DFT results

HSE06 + SOC gives electrons in Ag2GeTeO6 in R3 a Seebeck coefficient α for a doping density of 1e+18/cm³ at 900 K of -481 uV/K, a Seebeck coefficient α for a doping density of 1e+19/cm³ at 900 K of -286 uV/K and a Seebeck coefficient α for a doping density of 1e+20/cm³ at 900 K of -116 uV/K.

HSE06 + SOC predicts that electrons in SrSc2S4 in Pnma, no. 62 has a Seebeck coefficient α for a doping density of 1e+18/cm³ at 900 K of -591 uV/K, a Seebeck coefficient α for a doping density of 1e+19/cm³ at 900 K of -394 uV/K, a Seebeck coefficient α for a doping density of 1e+20/cm³ at 900 K of -205 uV/K and a Seebeck coefficient α for a doping density of 1e+21/cm³ at 900 K of -82 uV/K.

HSE06 + SOC predicts that holes in NH6PO4 (ADP) in I-42d, no. 122 (remark: The holes are so heavy that they may hop rather than move in bands, which the calculation assumes) has a Seebeck coefficient α for a doping density of 1e+18/cm³ at 900 K of 878 uV/K, a Seebeck coefficient α for a doping density of 1e+19/cm³ at 900 K of 679 uV/K, a Seebeck coefficient α for a doping density of 1e+20/cm³ at 900 K of 481 uV/K and a Seebeck coefficient α for a doping density of 1e+21/cm³ at 900 K of 281 uV/K.

r2SCAN + SOC predicts that electrons in UB2O6 (uranyl metaborate) in C2/c, no. 15 (remark: The electrons are so heavy that they may hop rather than move in bands, which the calculation assumes) has a Seebeck coefficient α for a doping density of 1e+18/cm³ at 900 K of -939 uV/K, a Seebeck coefficient α for a doping density of 1e+19/cm³ at 900 K of -741 uV/K, a Seebeck coefficient α for a doping density of 1e+20/cm³ at 900 K of -542 uV/K and a Seebeck coefficient α for a doping density of 1e+21/cm³ at 900 K of -342 uV/K.

r2SCAN + SOC gives holes in C7H6CuIN4 in C2, no. 5 (remark: The undoped crystal's own electrons and holes change the coefficient by 10 μV/K or more up to 10¹⁸ per cm³ at 900 K, and the second set's often at heavier doping and lower temperature too. Those values hang on the gap, and on giving electrons and holes the same relaxation time. r2SCAN usually makes a gap too narrow. HSE06 gives these bands a gap of 2.79 eV; The holes are so heavy that they may hop rather than move in bands, which the calculation assumes) a Seebeck coefficient α for a doping density of 1e+18/cm³ at 900 K of 755 uV/K, a Seebeck coefficient α for a doping density of 1e+19/cm³ at 900 K of 584 uV/K, a Seebeck coefficient α for a doping density of 1e+20/cm³ at 900 K of 385 uV/K and a Seebeck coefficient α for a doping density of 1e+21/cm³ at 900 K of 184 uV/K.

r2SCAN + SOC predicts that electrons in orthorhombic perovskite barium plumbate (remark: The undoped crystal's own electrons and holes change the coefficient by 10 μV/K or more up to 10¹⁸ per cm³ at 300 K, up to 10¹⁹ at 600 K and up to 10²⁰ at 900 K, and the second set's often at heavier doping and lower temperature too. Those values hang on the gap, and on giving electrons and holes the same relaxation time. r2SCAN usually makes a gap too narrow. HSE06 gives these bands a gap of 0.49 eV) has a Seebeck coefficient α for a doping density of 1e+18/cm³ at 900 K of -66 uV/K, a Seebeck coefficient α for a doping density of 1e+19/cm³ at 900 K of -91 uV/K and a Seebeck coefficient α for a doping density of 1e+20/cm³ at 900 K of -147 uV/K.

HSE06 + SOC gives electrons in Nb2O3 (niobium sesquioxide) in R-3, no. 148 (remark: The electrons are so heavy that they may hop rather than move in bands, which the calculation assumes) a Seebeck coefficient α for a doping density of 1e+18/cm³ at 900 K of 226 uV/K, a Seebeck coefficient α for a doping density of 1e+19/cm³ at 900 K of 211 uV/K, a Seebeck coefficient α for a doping density of 1e+20/cm³ at 900 K of -64 uV/K and a Seebeck coefficient α for a doping density of 1e+21/cm³ at 900 K of -258 uV/K.

HSE06 + SOC predicts that electrons in Na2AuAs in Cmcm, no. 63 has a Seebeck coefficient α for a doping density of 1e+18/cm³ at 900 K of -299 uV/K, a Seebeck coefficient α for a doping density of 1e+19/cm³ at 900 K of -339 uV/K and a Seebeck coefficient α for a doping density of 1e+20/cm³ at 900 K of -167 uV/K.

HSE06 + SOC gives holes in CsYMo2O8 in P2/c, no. 13 a Seebeck coefficient α for a doping density of 1e+18/cm³ at 900 K of 820 uV/K, a Seebeck coefficient α for a doping density of 1e+19/cm³ at 900 K of 621 uV/K, a Seebeck coefficient α for a doping density of 1e+20/cm³ at 900 K of 423 uV/K and a Seebeck coefficient α for a doping density of 1e+21/cm³ at 900 K of 222 uV/K.

r2SCAN + SOC predicts that holes in Cd(C4H3N2Cl)2(SCN)2 in P-1 (remark: The holes are so heavy that they may hop rather than move in bands, which the calculation assumes) has a Seebeck coefficient α for a doping density of 1e+18/cm³ at 900 K of 782 uV/K, a Seebeck coefficient α for a doping density of 1e+19/cm³ at 900 K of 584 uV/K, a Seebeck coefficient α for a doping density of 1e+20/cm³ at 900 K of 385 uV/K and a Seebeck coefficient α for a doping density of 1e+21/cm³ at 900 K of 183 uV/K.

r2SCAN + SOC gives holes in SrSnO3 in R-3c a Seebeck coefficient α for a doping density of 1e+18/cm³ at 900 K of 823 uV/K, a Seebeck coefficient α for a doping density of 1e+19/cm³ at 900 K of 625 uV/K, a Seebeck coefficient α for a doping density of 1e+20/cm³ at 900 K of 427 uV/K and a Seebeck coefficient α for a doping density of 1e+21/cm³ at 900 K of 232 uV/K.

r2SCAN + SOC gives holes in rock salt barium telluride in Fm-3m, no. 225 a Seebeck coefficient α for a doping density of 1e+18/cm³ at 900 K of 660 uV/K, a Seebeck coefficient α for a doping density of 1e+19/cm³ at 900 K of 462 uV/K, a Seebeck coefficient α for a doping density of 1e+20/cm³ at 900 K of 272 uV/K and a Seebeck coefficient α for a doping density of 1e+21/cm³ at 900 K of 129 uV/K.